| compound | symmetry | case | functional | remark | result |
|---|---|---|---|---|---|
| alpha-quartz SiO2 | P3221 | C on O's site next to S on O's site | PBE0 | - | binding energy (positive if they attract) (C_O(+1) + S_O(0) → C_O–S_O(+1)) 2.57 eV; binding energy (positive if they attract) (C_O(0) + S_O(0) → C_O–S_O(0)) 0.67 eV |
| 4H-carborundum | - | nitrogen interstitial paired with a chlorine-for-carbon substitution (N_i–Cl_C) | hybrid DFT (HSE06) | Cl_C–N_i(+2) is lower with its parts further apart; N_i can rearrange into a lower defect | binding energy (positive if they attract) (Fermi level at the valence band's top) -1.79 eV |